Crystal & Space group & Case & Method & Remark & Result \\
\hline
LuPd & Cmcm & cell parameters taken from YPd & HSE06 hybrid DFT & without LO-TO splitting & top zone-centre optical mode 128 1/cm \\
Zn2Y2Cu2As3P & Cm & biaxially strained by -2% in the (001) plane & HSE06 hybrid DFT & - & calculated minimum direct band gap 0.230 eV; elastic strain energy 6.965 meV/atom; half-trace of the in-plane stress tensor (compression negative) -3.031 GPa \\
Nb2WMo & Cmm2 & - & MACE-MPA-0 (machine-learned potential) & - & frequency of the lowest Γ-point optical mode (negative values denote imaginary frequencies) 84.65 1/cm \\
ordered Mg$_{0.8}$Zn$_{0.2}$S$_{0.6}$Se$_{0.4}$ & R3m & +0.5% (0001) biaxial strain & SCAN0 & - & calculated minimum direct band gap 4.258 eV \\
VTaGe$_{4}$ & C2/m & - & optB88-vdW & doubtful: it includes the strain energy of another functional's geometry & ΔE$_{f}$ -0.06 eV per atom \\
MgBeZn2S4 & P3m1 & - & r2SCAN meta-GGA & - & frequency of the lowest Γ-point optical mode (negative values denote imaginary frequencies) 59.00 1/cm; relative permittivity ε$_{r}$ (electronic contribution, averaged over directions) 4.831; isotropically averaged refractive index n(λ → ∞) 2.198; Δn (n$_{e}$ − n$_{o}$) 0.014 \\
PdNiSn$_{4}$ & P4/mmm & 2 GPa & DFT (PBEsol) & without LO-TO splitting & top zone-centre optical mode 183 1/cm \\
WMnCrAl & F$\bar{4}$3m & - & r2SCAN meta-GGA & - & frequency of the lowest Γ-point optical mode (negative values denote imaginary frequencies) 192.4 1/cm \\